Computed values

We ran r2SCAN+rVV10 on the (010) surface of InGaAlSb3 (space group Imm2) (ending in InGaAlSb3 over InGaAlSb3) and found that its surface energy is 0.65 J/m2.
We ran DFT (r2SCAN) on the (101) surface of ErZrSb (space group I4/mmm) (ending in half a plane of Zr over Er) and found that its surface energy is 1.51 J/m2.
When a (01-12) slab of Ca₄IrO₆ (calcium iridium oxide) (space group R-3c, rhombohedral) (outermost layer a half-occupied layer of Ca, subsurface O) is calculated with DFT (r2SCAN), the surface energy is 1.44 J/m2.
When the (10-1) surface of Ca2MgMoO6 (space group P21/c) (ending in O over O) is calculated with DFT (r2SCAN), the surface energy is 1.23 J/m2.
We ran DFT (r2SCAN) on a (0001) slab of NaNdS₂ (sodium neodymium sulfide) (space group R-3m, rhombohedral) (outermost layer a half-occupied layer of Na, subsurface S) and found that its surface energy is 0.50 J/m2.
We ran r2SCAN+rVV10 on a (0001) slab of MgBr₂ (magnesium bromide) (space group P-3m1, trigonal) (outermost layer Br, subsurface Mg) and found that its surface energy is 0.10 J/m2.
We ran DFT (r2SCAN) on a (100) slab of Tb₂Mo₃Si₄ (terbium molybdenum silicide) (space group P2₁/c, monoclinic) (outermost layer Si, subsurface Tb) and found that its surface energy is 1.62 J/m2.
When a (001) slab of Ba₄Sc₃O₁₀ (barium scandium oxide) (space group I4/mmm, tetragonal) (outermost layer O, subsurface Ba) is calculated with DFT (r2SCAN), the surface energy is 0.50 J/m2.
We ran DFT (r2SCAN) on a corundum-type Ti₂O₃(10-11) slab (outermost layer O, subsurface Ti, O and Ti) and found that its surface energy is 1.87 J/m2.
We ran r2SCAN+rVV10 on a KSrPS₄(210) slab (space group Pnma, orthorhombic) (outermost layer K, subsurface S) and found that its surface energy is 0.30 J/m2.
When a MnSeO₄·5H₂O(01-1) slab (space group P-1, triclinic) (outermost layer H (out of OH₂), subsurface H, O, OH (out of O₂H), H, O (out of O₂H), O, SeH₂, OH (out of OH₂) and H) is calculated with r2SCAN+U+rVV10, the surface energy is 0.30 J/m2.
We ran DFT (r2SCAN) on an antifluorite Mg₂C(331) slab (outermost layer Mg, subsurface C) and found that its surface energy is 1.29 J/m2.
When an intermetallic Zr₈Pd₃Zn(101) slab (space group P4/mmm, tetragonal) (outermost layer a half-occupied layer of Zn, subsurface Zr) is calculated with DFT (r2SCAN), the surface energy is 1.99 J/m2.
When a La₃P₂Te(10-10) slab (space group P-3m1, trigonal) (outermost layer a half-occupied layer of LaTe, subsurface LaP) is calculated with r2SCAN+rVV10, the surface energy is 1.34 J/m2.
We ran DFT (r2SCAN) on a MgB₂O₄(110) slab (space group C2/c, monoclinic) (outermost layer O, subsurface B) and found that its surface energy is 0.70 J/m2.
We ran DFT (r2SCAN) on a Nb₁₀Si₆C(10-11) slab (space group P-31m, trigonal) (outermost layer Nb, subsurface NbSi) and found that its surface energy is 2.56 J/m2.
When a 6H-perovskite Ba₃BiRu₂O₉(001) slab (outermost layer a half-occupied layer of Bi, subsurface O) is calculated with DFT (r2SCAN), the surface energy is 0.58 J/m2.
We ran DFT (r2SCAN) on a (11-20) slab of SrZnPdF₆ (strontium zinc palladium fluoride) (space group P312, trigonal) (outermost layer F, subsurface F and F) and found that its surface energy is 0.55 J/m2.
When a (001) slab of YRu₂Si₂ (yttrium ruthenium silicide) (space group I4/mmm, tetragonal) (outermost layer a half-occupied layer of Y, subsurface Si) is calculated with DFT (r2SCAN), the surface energy is 1.63 J/m2.
When the (10-1) surface of C16H15CdClN2O2S (space group P-1) (ending in H over H (out of CH2), S, C, half a plane of C, H, CH (out of CH2), CH and C) is calculated with r2SCAN+rVV10, the surface energy is 0.18 J/m2.
When a (101) slab of Fe₇SnN₂ (iron tin nitride) (space group P4/mmm, tetragonal) (outermost layer a half-occupied layer of FeSn, subsurface Fe₂N) is calculated with DFT (r2SCAN), the surface energy is 1.51 J/m2.
We ran DFT (r2SCAN) on a (101) slab of NpAu₂Si₂ (neptunium gold silicide) (space group I4/mmm, tetragonal) (outermost layer a half-occupied layer of Np, subsurface Au) and found that its surface energy is 1.24 J/m2.
We ran DFT (r2SCAN) on an intermetallic HoZn₃(001) slab (space group Pnma, orthorhombic) (outermost layer Ho, subsurface Zn) and found that its surface energy is 1.32 J/m2.
When a (110) slab of AgSnO(AsO₄) (space group C2/c, monoclinic) (outermost layer O, subsurface AgOAs) is calculated with DFT (r2SCAN), the surface energy is 0.83 J/m2.
When a (10-11) slab of Sr₃ScCrO₆ (strontium scandium chromium oxide) (space group R-3c, rhombohedral) (outermost layer a half-occupied layer of Cr, subsurface O) is calculated with r2SCAN+U, the surface energy is 1.75 J/m2.
When a CsV₂OS₂(001) slab (space group P4/mmm, tetragonal) (outermost layer a half-occupied layer of Cs, subsurface S) is calculated with DFT (r2SCAN) (remark: The work function lies outside the usual range, so it may be wrong), the surface energy is 0.31 J/m2.
When a (103) slab of Ba₂SmCu₃O₆ (barium samarium copper oxide) (space group P4/mmm, tetragonal) (outermost layer O, subsurface O and O) is calculated with DFT (r2SCAN), the surface energy is 0.91 J/m2.
We ran DFT (r2SCAN) on a rutile-type IrO₂(100) slab (outermost layer O, subsurface Ir) and found that its surface energy is 2.39 J/m2.
When a (103) slab of DyFe₂Ge₂ (dysprosium iron germanide) (space group I4/mmm, tetragonal) (outermost layer Fe, subsurface Ge) is calculated with DFT (r2SCAN), the surface energy is 1.25 J/m2.
When an intermetallic Mg₆In₅Sn(100) slab (space group Immm, orthorhombic) (outermost layer Mg₆In₅Sn, subsurface Mg₆In₅Sn) is calculated with DFT (r2SCAN), the surface energy is 0.60 J/m2.
We ran DFT (r2SCAN) on a LiSbF₆(10-14) slab (space group R-3, rhombohedral) (outermost layer F, subsurface F) and found that its surface energy is 0.27 J/m2.
We ran DFT (r2SCAN) on a delafossite EuCuO₂(01-12) slab (outermost layer O, subsurface EuCu) and found that its surface energy is 0.64 J/m2.